At the PBEsol level, the point defect Se_Al⁰ in AgAlSe₂ in R3̄m (relative to the pure elements, supercell of 28 atoms) shows a formation energy of 3.29 eV.

According to r²SCAN+D3(BJ)-ATM, the point defect Sbᵢ⁰ in In₇P₆Sb in R3m (relative to the pure elements, supercell of 42 atoms) (remark: doubtful: it includes the strain energy of another functional's geometry) has a formation energy of 2.80 eV.

At the PBEsol level, the point defect V_Te⁰ (site 1 of 3) in ordered PbSe₀.₃₇₅Te₀.₆₂₅ in Pmm2 (relative to the pure elements, supercell of 32 atoms) shows a formation energy of 1.96 eV.

At the HSE06 level, a neutral Al vacancy in Pt7Al in Fm-3m (32-atom cell, Al-rich) (remark: doubtful: it includes the strain energy of another functional's geometry) shows a formation energy of 3.44 eV.

At the r²SCAN+SOC level, the point defect Oᵢ⁰ in Y₃O in P6₃22 (24-atom cell, Y-rich growth conditions) shows a formation energy of -0.09 eV.

At the SevenNet-0 (machine-learned potential) level, the point defect Hf_Sn⁰ in HfSn₂SiO₈ in Immm (relative to the pure elements, supercell of 24 atoms) shows a formation energy of -5.50 eV.

According to r²SCAN+rVV10, the point defect V_O⁰ (site 3 of 3) in TlPO₃ in P2₁/c (relative to the pure elements, supercell of 40 atoms) has a formation energy of 3.94 eV.

According to SevenNet-l3i5 (machine-learned potential), the point defect Inᵢ⁰ in InCr₄NiSe₈ in F4̄3m (relative to the pure elements, supercell of 28 atoms) has a formation energy of 0.99 eV.

At the vdW-DF2 level, the point defect Oᵢ⁰ in Ni₃CuAl₄ in Im3̄m (relative to the pure elements, supercell of 32 atoms) (remark: doubtful: it includes the strain energy of another functional's geometry) shows a formation energy of -0.62 eV.

At the r²SCAN+rVV10+SOC level, the point defect Si_C⁰ (site 4 of 4) in GeSiC in P1 (relative to the pure elements, supercell of 48 atoms) (remark: doubtful: it includes the strain energy of another functional's geometry) shows a formation energy of -0.70 eV.

According to r²SCAN+rVV10, the point defect Zn_Ni⁰ (site 1 of 2) in Ni₄ZnO₅ in C2/m (relative to the pure elements, supercell of 30 atoms) (remark: not the ground state; doubtful: it includes the strain energy of another functional's geometry) has a formation energy of -0.96 eV.

According to LDA, the point defect Oᵢ⁰ in Fe₃Ni₂₀B₆ in Fm3̄m (relative to the pure elements, supercell of 29 atoms) (remark: doubtful: it includes the strain energy of another functional's geometry) has a formation energy of 1.43 eV.